- Fd-3m Ge_(1−x)Ga_x with x = 1.85% (8.1×10²⁰ substitutional Ga atoms per cm³), periodically repeated neutral dopants, lattice constants fixed at the undoped r2SCAN values, no SOC, L-point conduction band edge: TASK on r²SCAN geometries (remark: not checked against measurements) Fermi level below the valence band edge (undoped host with as many holes in rigid bands) 0.401 eV, density of states at the Fermi level (undoped host with as many holes in rigid bands) 3.4e+21 per eV per cm³
- 2H-WS2 (P63/mmc) substitutionally doped with tantalum to 3.7×10²⁰ cm⁻³ (2% of the tungsten sites), layered bulk, neutral dopants in a periodic supercell, undoped r2SCAN+rVV10 lattice parameters, without SOC: TASK on r²SCAN+rVV10 geometries (remark: not checked against measurements) Fermi level below the valence band edge 0.256 eV, Fermi level below the conduction band edge 1.595 eV
- Ga-doped 3C-SiC (F-43m) with 3.7% of the Si sites substituted (1.8×10²¹ cm⁻³), neutral dopants in a periodic supercell, undoped r2SCAN lattice parameters, without SOC: HSE06 on r²SCAN geometries (remark: not checked against measurements) Fermi level below the valence band edge (undoped host with as many holes in jellium) 0.214 eV
- Fd-3m Si_(1−x)Ga_x with x = 1.56% (7.7×10²⁰ substitutional Ga atoms per cm³), neutral dopants in a periodic supercell, undoped r2SCAN lattice parameters, without SOC: TASK on r²SCAN geometries (remark: not checked against measurements) Fermi level below the valence band edge (undoped host with as many holes in rigid bands) 0.290 eV, density of states at the Fermi level (undoped host with as many holes in rigid bands) 4.2e+21 per eV per cm³
- B-doped 3C-SiC (F-43m) with 6.25% of the C sites substituted (3.0×10²¹ cm⁻³), neutral dopants in a periodic supercell, undoped r2SCAN lattice parameters, without SOC: TASK on r²SCAN geometries (remark: not checked against measurements) Fermi level below the valence band edge (undoped host with as many holes in jellium) 0.273 eV
- B-doped 3C-SiC (F-43m) with 3.7% of the Si sites substituted (1.8×10²¹ cm⁻³), neutral dopants in a periodic supercell, undoped r2SCAN lattice parameters, without SOC: DFT-r2SCAN (remark: not checked against measurements) Fermi level below the valence band edge (undoped host with as many holes in jellium) 0.179 eV
- 3C-SiC (F-43m) with B on 6.25% of the Si sites (3.0×10²¹ cm⁻³), periodic array of neutral dopants, at the undoped r2SCAN lattice, no spin-orbit coupling: DFT-r2SCAN (remark: not checked against measurements) Fermi level below the valence band edge (undoped host with as many holes in rigid bands) 0.263 eV, density of states at the Fermi level (undoped host with as many holes in rigid bands) 1.6e+22 per eV per cm³
- C-substituted InAs (F-43m, 1.56% C occupancy on the As site, 2.8×10²⁰ cm⁻³), periodically arranged neutral impurities, cell dimensions from r2SCAN+rVV10 for the undoped crystal, no spin-orbit interaction: TASK on r²SCAN geometries (remark: not checked against measurements) Fermi level below the valence band edge (undoped host with as many holes in jellium) 0.119 eV
- P-4m2 phase of Si3Ge with aluminum substituted for 6.25% of its germanium atoms (7.5×10²⁰ dopants per cm³), ordered alloy, periodically repeated neutral dopants, lattice constants fixed at the undoped r2SCAN values, no SOC: TASK on r²SCAN geometries (remark: not checked against measurements) Fermi level below the valence band edge (undoped host with as many holes in rigid bands) 0.318 eV, density of states at the Fermi level (undoped host with as many holes in rigid bands) 4e+21 per eV per cm³
- Al-doped 3C-SiC (F-43m) with 6.25% of the Si sites substituted (3.0×10²¹ cm⁻³), neutral dopants in a periodic supercell, undoped r2SCAN lattice parameters, without SOC: HSE06 on r²SCAN geometries (remark: not checked against measurements) Fermi level below the valence band edge 0.239 eV, Fermi level below the conduction band edge 2.365 eV
- C-substituted InAs (F-43m, 3.12% C occupancy on the As site, 5.6×10²⁰ cm⁻³), periodically arranged neutral impurities, cell dimensions from r2SCAN+rVV10 for the undoped crystal, no spin-orbit interaction: HSE06 on r²SCAN geometries (remark: not checked against measurements) Fermi level below the valence band edge (undoped host with as many holes in rigid bands) 0.190 eV, density of states at the Fermi level (undoped host with as many holes in rigid bands) 4.5e+21 per eV per cm³
- P-4m2 phase of Si3Ge with gallium substituted for 1.04% of its silicon atoms (3.8×10²⁰ dopants per cm³), ordered alloy, periodic array of neutral dopants, site beside 2 Si and 2 Ge, at the undoped r2SCAN lattice, site symmetry mm2, no spin-orbit coupling: TASK on r²SCAN geometries (remark: not checked against measurements; another form is close in energy, and other methods may prefer it) Fermi level below the valence band edge (undoped host with as many holes in jellium) 0.209 eV
- 2H-MoSe2 (P63/mmc) with Nb on 3.12% of the Mo sites (5.0×10²⁰ cm⁻³), bulk layered crystal, periodic array of neutral dopants, at the undoped r2SCAN+rVV10 lattice, no spin-orbit coupling: r²SCAN on r²SCAN+rVV10 geometries (remark: not checked against measurements) Fermi level below the valence band edge (undoped host with as many holes in rigid bands) 0.240 eV, density of states at the Fermi level (undoped host with as many holes in rigid bands) 3.3e+21 per eV per cm³
- Al-substituted SiGe (F-43m, Si-site dopant fraction 6.25%, dopant concentration 1.5×10²¹ cm⁻³), ordered alloy, periodically repeated neutral dopants, lattice constants fixed at the undoped r2SCAN values, no SOC: TASK on r²SCAN geometries (remark: not checked against measurements) Fermi level below the valence band edge (undoped host with as many holes in jellium) 0.499 eV
- In-substituted SiGe (F-43m, 3.7% In occupancy on the Ge site, 8.7×10²⁰ cm⁻³), ordered alloy, periodically repeated neutral dopants, lattice constants fixed at the undoped r2SCAN values, no SOC: TASK on r²SCAN geometries (remark: not checked against measurements) Fermi level below the valence band edge (undoped host with as many holes in jellium) 0.364 eV
- SiGe (F-43m) with Al on 6.25% of the Ge sites (1.5×10²¹ cm⁻³), ordered alloy, periodic array of neutral dopants, at the undoped r2SCAN lattice, no spin-orbit coupling: LAK on r²SCAN geometries (remark: not checked against measurements) Fermi level below the valence band edge 0.405 eV, Fermi level below the conduction band edge 1.441 eV
- Ge (Fd-3m) with Tl on 3.12% of the Ge sites (1.4×10²¹ cm⁻³), periodic array of neutral dopants, at the undoped r2SCAN lattice, no spin-orbit coupling, conduction band edge taken at L: LAK on r²SCAN geometries (remark: not checked against measurements) Fermi level below the valence band edge (undoped host with as many holes in rigid bands) 0.486 eV, density of states at the Fermi level (undoped host with as many holes in rigid bands) 4.9e+21 per eV per cm³
- Al-doped 3C-SiC (F-43m) with 3.12% of the Si sites substituted (1.5×10²¹ cm⁻³), neutral dopants in a periodic supercell, undoped r2SCAN lattice parameters, without SOC: DFT-r2SCAN (remark: not checked against measurements) Fermi level below the valence band edge (undoped host with as many holes in rigid bands) 0.159 eV, density of states at the Fermi level (undoped host with as many holes in rigid bands) 1.3e+22 per eV per cm³
- P63mc 4H-SiC with 2.78% B occupancy of the Si sublattice (1.3×10²¹ cm⁻³), dopants: neutral and periodic, site: hexagonal, neighbors: 4 C, lattice: undoped r2SCAN, site symmetry: 3m, SOC: off: LAK on r²SCAN geometries (remark: not checked against measurements; another form is close in energy, and other methods may prefer it) Fermi level below the valence band edge 0.192 eV, Fermi level below the conduction band edge 3.148 eV
- Mg-substituted GaAs (F-43m, 3.7% Mg occupancy on the Ga site, 8.1×10²⁰ cm⁻³), neutral dopants in a periodic supercell, undoped r2SCAN lattice parameters, without SOC: HSE06 on r²SCAN geometries (remark: not checked against measurements) Fermi level below the valence band edge 0.249 eV, Fermi level below the conduction band edge 1.538 eV
- SiGe (F-43m) with Tl on 3.12% of the Ge sites (7.3×10²⁰ cm⁻³), ordered alloy, periodic array of neutral dopants, at the undoped r2SCAN lattice, no spin-orbit coupling: TASK on r²SCAN geometries (remark: not checked against measurements) Fermi level below the valence band edge (undoped host with as many holes in rigid bands) 0.329 eV, density of states at the Fermi level (undoped host with as many holes in rigid bands) 3.6e+21 per eV per cm³
- In-doped Si3Ge (P-4m2, 1.5×10²¹ cm⁻³, 4.17% of Si sites substituted), ordered alloy, periodic array of neutral dopants, site beside 2 Si and 2 Ge, at the undoped r2SCAN lattice, site symmetry mm2, no spin-orbit coupling: DFT-r2SCAN (remark: not checked against measurements; another form is close in energy, and other methods may prefer it) Fermi level below the valence band edge 0.379 eV, Fermi level below the conduction band edge 0.734 eV
- Fd-3m Ge_(1−x)In_x with x = 1.56% (6.8×10²⁰ substitutional In atoms per cm³), periodically repeated neutral dopants, lattice constants fixed at the undoped r2SCAN values, no SOC, L-point conduction band edge: DFT-r2SCAN (remark: not checked against measurements) Fermi level below the valence band edge (undoped host with as many holes in jellium) 0.327 eV
- Al-substituted SiGe (F-43m, 3.12% Al occupancy on the Si site, 7.3×10²⁰ cm⁻³), ordered alloy, periodically repeated neutral dopants, lattice constants fixed at the undoped r2SCAN values, no SOC: DFT-r2SCAN (remark: not checked against measurements) Fermi level below the valence band edge 0.283 eV, Fermi level below the conduction band edge 1.010 eV